Calculated properties

formula; symmetry; functional; result
C6H9ClN2; P-1; r2SCAN+rVV10; "avg. Bader vol. (C) 9.4 Å3; avg. Bader vol. (H) 6.3 Å3; avg. Bader vol. (N) 11.7 Å3; avg. Bader vol. (Cl) 30.7 Å3"
Ta6Mo5Ga; Immm; r²SCAN; Fermi-level density of states 0.57 per eV per atom
NH4PO2N2H4; P2_1/c; r2SCAN+rVV10 shifted to the HSE06 gap; "long-wavelength refractive index 1.55; electronic contribution to the dielectric constant 2.40; real part of the complex refractive index at 589 nm 1.56; double refraction at long wavelengths 0.027; birefringence at 589 nm 0.027; V-number 72"
Ti6VRh5; Immm; r²SCAN; "avg. Bader vol. (Ti) 9.9 Å3; avg. Bader vol. (V) 14.1 Å3; avg. Bader vol. (Rh) 20.4 Å3"
Hf3Rh4As4; Pm; r²SCAN; "partial DOS of Hf 5d states at E_F per eV and Hf atom 0.74; partial DOS of Rh 4d states at E_F per eV and Rh atom 0.84; partial DOS of As 4s states at E_F per eV and As atom 0.026; partial DOS of As 4p states at E_F per eV and As atom 0.35"
Au6ZnIn; Fmmm; r²SCAN; "unscreened intraband plasma energy 8.12 eV; lowest of the three principal unscreened plasma energies 7.60 eV; localized surface plasmon resonance quality factor −ε_1/ε_2 at 633 nm 2.2; solar absorptance at zero transmittance 19 %; daylight transmission at 10 nm thickness 44 %; bandwidth of hyperbolic dispersion 0.00 eV"
Nb5MnRu10B4; P4/m; r²SCAN; "ω_p 2.83 eV; Fermi-surface rms average of v_F 3.34 ×10⁵ m/s; λ × ρ_0 22.2 ×10⁻¹⁶ Ω m²; minimum plasma frequency 1.86 eV; max. plasma freq. 4.13 eV; product of bulk resistivity and mean free path (ρ_0λ) along the optimal axis 11.6 ×10⁻¹⁶ Ω m²"
TiAu4Al; C2/m; r²SCAN; "Ti 3d electron count per atom (filled states) 2.9; Ti 3d-band center vs. E_F (occupied states) -2.43 eV; Au 5d electron count per atom (filled states) 9.6; Au 5d-band center vs. E_F (occupied states) -5.35 eV; Al 3p electron count per atom (filled states) 2.5; Al 3p-band center vs. E_F (occupied states) -4.67 eV"
LaMnPdSi2; I-4m2; r²SCAN; "unscreened intraband plasma energy 3.81 eV; lowest of the three principal unscreened plasma energies 3.53 eV; lowest plasmon frequency 14.58 eV; solar absorptance at zero transmittance 51 %; daylight transmission at 10 nm thickness 24 %; bandwidth of hyperbolic dispersion 0.00 eV"
K2PdVS4; Fddd; HSE06; max. abs. magnetic moment per Pd atom (within atomic spheres) 0.39 Bohr magnetons
Rh6Zn5Sn; Cmmm; r²SCAN; "Rh–Zn nearest-neighbor distance 2.57 Å; Rh–Sn nearest-neighbor distance 2.64 Å"
K2ScPuO6; Fm-3m; r²SCAN; "density of states effective mass for electrons 17 m₀; N_C (300 K) 1.8e+21 cm⁻³; splitting between the lowest CB and the next like-spin CB 0.00 eV; hole effective mass m_h* 6.5 m₀; hole DOS effective mass 27 m₀; effective valence band density of states (300 K) 3.5e+21 cm⁻³"